Within rev-vdW-DF2, the band of the O-H stretch of OH bonded to Si (one mode per cell) at the reacting site before the step O-SiMe3* + BCl3 → O-BCl2* + SiMe3Cl (earlier: SiMe3(NMe2) binds at O-H and loses NMe2 as HNMe2) on alpha-cristobalite SiO2 (101) surface carrying 4.9 × 10¹⁴ single silanols/cm² (1.6 nm² supercell) is found to have an average bond length for the stretching mode of 0.974 Å.